Formula & Space group & Case & Functional & Remark & Result \\
\hline
Mn2CuAs2O8 & P-1 & neutral H interstitial, 26-atom cell & PBEsol+U & doubtful: the moment doesn't fit the electron count, so bands are partly filled on this k-mesh & net magnetic moment of the simulation cell (spin only) 20.53 μB; maximum local spin moment 4.617 μB \\
SrSiO3 & No. 221 & neutral Sr-on-Si antisite defect (SrSi), calculated in a cell of 40 atoms & SOGGA & doubtful: the moment doesn't fit the electron count, so bands are partly filled on this k-mesh & net magnetic moment of the simulation cell (spin only) 1.302 μB; maximum local spin moment 0.064 μB \\
Ca2MnO3 & No. 164 & Bi on the Mn site (BiMn), 1 in every 4 substituted & PBEsol+SOC & doubtful: the moment doesn't fit the electron count, so bands are partly filled on this k-mesh & net magnetic moment of the simulation cell (spin only) 14.89 μB; maximum local spin moment 4.400 μB; maximum absolute m_orb over all atomic sites 0.006 μB \\
Ga4Al2PAs5 & No. 6 & neutral vacant Al site (VAl) (site 2 of 2), calculated in a cell of 24 atoms & PBEsol & doubtful: the moment doesn't fit the electron count, so bands are partly filled on this k-mesh & net magnetic moment of the simulation cell (spin only) 0.775 μB; maximum local spin moment 0.111 μB \\